First-principles data

crystal & space group & case & functional & result \\
\hline
Ruddlesden-Popper barium orthoplumbate & I4/mmm, #139 & (001) face, 19.9 Å film & PBEsol & conduction band minimum below the vacuum level 2.69 eV \\
SnSi & Pmma & - & PET-OMat-S (machine-learned potential) & formation energy from the elements 0.16 eV per atom \\